tetragonal Ca2MgPt3Zn4 in No. 115 by r²SCAN -> bandwidth of hyperbolic dispersion 0.00 eV, interband ε2 averaged over 800–2500 nm 46
tetragonal As3BiCu4Sr2 in No. 115 by r²SCAN -> average volume of strontium atoms by Bader partitioning 18.6 Å³, average volume of copper atoms by Bader partitioning 15.5 Å³, average volume of bismuth atoms by Bader partitioning 27.0 Å³, average volume of arsenic atoms by Bader partitioning 24.8 Å³
hexagonal NbPdS2 in No. 194 by r²SCAN -> rigidity modulus 46.6 GPa, Young's modulus 123 GPa, ν 0.32, density 6.09 g/cc, modulus of hydrostatic compression 101 GPa, universal anisotropy index A^U 2.5
orthorhombic AuPd2Sc in No. 59 by r²SCAN -> real part ε1 of the complex permittivity for 633 nm light 4.2, imaginary part of the dielectric constant at a wavelength of 633 nm 16